Simulation summary

1. Rb2K2CdBi2 (R-3m), substitutional Tl on the Cd site (TlCd), site fraction 1/4: PBEsol substitution energy 0.83 eV
2. LaTlSeTe (R3m): MVS hole mass (harmonic mean over directions) 0.326 m_e